{"compound": "Nb12Al3Sn", "space_group": "Pmmm, No. 47", "system": "neutral V_Nb defect (site 2 of 5), 32-atom supercell", "method": "DFT-PBEsol", "DOS within ~0.4 eV of E_F [states/eV per atom]": 1.109}
{"compound": "PtAgCu2", "space_group": "I4/mmm, No. 139", "method": "DFT-r2SCAN", "DOS within ~0.4 eV of E_F [states/eV per atom]": 0.281}
{"compound": "Sr2CuP2O8", "space_group": "C2/m, No. 12", "system": "(001) surface, 6.3 Å thick", "method": "optB88-vdW", "remark": "not the ground state", "calculated VBM–CBM gap [eV]": 0.4}
{"compound": "In4SSeTe4", "space_group": "Cm, No. 8", "method": "rVV10", "formation enthalpy [eV/atom]": -0.3}
{"compound": "Sc3AsS2", "space_group": "P-3m1", "method": "DFT-r2SCAN", "formation enthalpy [eV/atom]": -2.0}
{"compound": "RuCo2Ni3Al6", "space_group": "I4mm, No. 107", "method": "PBEsol+DMFT", "maximum dynamically screened moment of a d shell in the paramagnetic state [Bohr magnetons]": 0.330, "largest equal-time local magnetic moment of any d shell [Bohr magnetons]": 1.350}
{"compound": "ilmenite-type ZnSiO3", "space_group": "R-3, No. 148", "system": "In_Si defect, 1 out of 8", "method": "BEEF-vdW", "net spin magnetic moment per cell [Bohr magnetons]": 0.999, "maximum site-projected spin moment [Bohr magnetons]": 0.094}
{"compound": "K2HgGeSe4", "space_group": "I-42m", "method": "DFT-HSE06", "calculated E_g (direct) [eV]": 2.605}
{"compound": "KNaTc2Cl12", "space_group": "R-3m, No. 166", "method": "PET-MAD-S 1.6 (machine-learned potential)", "C44 [GPa]": 0.75, "ω_max(Γ) of the simulation cell [1/cm]": 376.0, "isotropic Poisson ratio (VRH)": 0.419, "longitudinal wave speed c_L in a polycrystal [km s⁻¹]": 2.445, "isotropic aggregate V_S [km s⁻¹]": 0.913, "θ_D from the mean sound velocity [K]": 104.5}
{"compound": "Mg4In4Sn", "space_group": "I4/mmm, No. 139", "system": "neutral In_Mg defect, 27-atom simulation cell, with respect to the elemental phases", "method": "r2SCAN+rVV10", "E_f [eV]": 0.2}
{"compound": "Ga2AlSb3", "space_group": "Cmc21, No. 36", "system": "(100) surface, 19.4 Å thick", "method": "r2SCAN+D3(BJ)-ATM", "remark": "doubtful: it includes the strain energy of another functional's geometry", "surface energy [J/m^2]": 0.6}
{"compound": "stannite CuZn2InS4", "method": "r2SCAN+D3(BJ)-ATM+SOC", "remark": "doubtful: it includes the strain energy of another functional's geometry", "formation enthalpy [eV/atom]": -0.9}
{"compound": "La2ZnO2", "space_group": "I4/mmm, No. 139", "system": "neutral La_i defect, 25-atom supercell", "method": "HISS", "DOS within ~0.4 eV of E_F [states/eV per atom]": 0.337}
{"compound": "stannite Cu2CdSnS4", "space_group": "I-42m", "system": "Na substituting for Sn, 1 in 4", "method": "DFT-HSE06", "remark": "doubtful", "net spin magnetic moment per cell [Bohr magnetons]": 1}
{"compound": "WMo2STe3Se2", "space_group": "Cm, No. 8", "method": "r2SCAN+rVV10", "cell volume per atom [Å³ per atom]": 23}
{"compound": "Ta2SnSe4", "space_group": "Imm2, No. 44", "system": "(100) surface, 6.8 Å thick", "method": "vdW-DF2", "remark": "doubtful: it includes the strain energy of another functional's geometry", "surface energy [J/m^2]": 0.5}